Simulation summary

## a-Al$_2$O$_3$ slab with 7.2 surface OH per nm², reaction O-[C4H12NSi]* + MoOF4 → O-MoOF3* + [C4H12NSi]F at a full inhibitor layer of bis(dimethylamino)dimethylsilane (bound by SiMe2(NMe2)2 + H* → SiC4H12N* + C2H7N; 1.8 per nm²), less one molecule per cell,, supercell area 1.11 nm², p$_{gas}$ = 10 Pa
transition-state theory on HSE06-D3(BJ)//r2SCAN+rVV10 results
remark: not checked against measurements; from a constrained structure, not a true saddle; one patch of a glass that a learned potential made; other bonds change too; the slab has a lower form; with estimated vibrations
common logarithm of the net per-site reaction rate in s⁻¹ at 250 °C, competition from other reactions ignored: 4.2

## atomic I adsorbed on α-cristobalite SiO2(101) with 4.9 single silanols per nm², at an adsorbate coverage of 0.61 per square nanometre
r2SCAN+rVV10 results
shortest H···I hydrogen-bond distance (surface O-H donor): 2.69 angstrom

## bare W(110), reaction WCl5 → WCl4* + Cl* at a full inhibitor layer of acetylacetone (enol) (bound by Hacac → C5H7O2* + ½ H2; 2.7 per nm²), 1.48 nm² cell
rev-vdW-DF2//r2SCAN+rVV10 results
remark: not checked against measurements
ΔE$_r$ for forming the adsorbed products from the non-interacting reactants: -0.36 eV

## pristine Mo(110), reaction RuCp2 → Ru(C5H5)* + C5H5* (RuCp2 = bis(cyclopentadienyl)ruthenium), supercell area 1.12 nm², p$_{gas}$ = 10 Pa
transition-state theory on optB88-vdW//r2SCAN+rVV10 results
remark: r2SCAN+rVV10 missed its lab check on sticking probabilities; a higher saddle may lie on the way; crowded by its periodic images; the adsorbed molecule has a nearly broken bond; with estimated vibrations
log10 k$_{fwd}$ (k$_{fwd}$ in s⁻¹, adsorbed reactant) at 250 °C: 2.9